First-principles data

crystal & symmetry & system & theory & remark & result \\
\hline
hydroxylated (101) surface of α-cristobalite SiO2, 4.9 OH nm⁻², all single silanols & - & reaction O-Mo(NtBu)2(NMe2)* → O-MoH(NtBu)2* + MeN=CH2 (β-hydride elimination; following O-H* + Mo(NtBu)2(NMe2)2 → O-Mo(NtBu)2(NMe2)* + HNMe2; the grafted Mo is bonded to one O of the surface), 1.63 nm² simulation cell & HSE06-D3(BJ)//r2SCAN+rVV10 & not checked against measurements & activation barrier 2.33 eV; reverse barrier (from the adsorbed products) 0.58 eV; overall barrier (largest rise from any state to a later one, desorption included) 2.33 eV \\
monoclinic HfO2 & P21/c & Au on Hf's site, net spin 1 μB at charge -4 and 0 μB at charge -5 & HSE06 & it has rearranged away from the named sites; one charge is never the lowest (negative U); an unsure charge correction; the host also self-traps holes; such values missed their lab check & emission width at 0 K (hole capture at charge -5) 0.45 eV \\
tetragonal P42/nmc phase of Hf0.5Zr0.5O2 with Y (3.12% of cation sites) and Ga (3.12% of cation sites), charge-balanced by vacancies on 1.56% of the O sublattice & - & zero pressure, one Hf15Zr15YGaO63 SQS & r2SCAN+rVV10 & the tetragonal cell is distorted, and is tetragonal only on average & density 8.098 g/cm³; effective polar phonon frequency 212 cm-1 \\
P42/nmc-phase ZrO2 with 1.56% O-site vacancies left uncompensated & - & Zr32O63 cell, energetically most favorable orientation of this phase when held to the polar phase's (111) plane at 0% equibiaxial strain & LDA & not checked against measurements & shortest edge of the pseudocubic cell 5.030 Å; middle edge of the pseudocubic cell 5.031 Å; longest edge of the pseudocubic cell 5.128 Å \\
penetration of atomic hydrogen into the aluminum-terminated (110) surface of Al3Ta & - & H areal density 1.4 nm⁻², initial state: most stable surface site, final state: most stable subsurface site no deeper than 2.15 Å, no tunneling & RPBE + harmonic transition-state theory on rescaled rev-vdW-DF2 geometries and vibrations & not checked against measurements & log10 of the rate constant in s⁻¹ (200 °C) 4.6; log10 of the rate constant in s⁻¹ (300 °C) 6.1; log10 of the rate constant in s⁻¹ (400 °C) 7.1 \\
amorphous In-Ga-Zn oxide (In:Ga:Zn = 3:1:2) & - & In atom (bonded to 5 O at 2.11 to 2.29 Å), defect-free, quenched sample 3 & r²SCAN & such values missed their lab check, which had only other elements; a learned potential made the glass & quadrupole coupling C_Q of ¹¹⁵In 148 MHz; field-gradient asymmetry η 0.22 \\
reaction Mo(C6H6)* + O* → Mo* + cyclo[CH(O)CHCHCHCHCH]* on Mo(110) & - & - & rev-vdW-DF2 & this method missed its lab check; only an estimate, as no saddle converged & activation barrier from the separately adsorbed reactants 1.94 eV \\
an isolated pair of neutral Ru and Bi atoms & - & lowest electronic state found, relative to the separate atoms & scalar-relativistic PBE0 & not checked against measurements & interaction energy (0.4 Å apart) 8180.6 eV; interaction energy (0.45 Å apart) 5719.7 eV; interaction energy (0.5 Å apart) 4124.5 eV; interaction energy (0.6 Å apart) 2301.5 eV; interaction energy (0.7 Å apart) 1336.0 eV; interaction energy (0.8 Å apart) 792.6 eV \\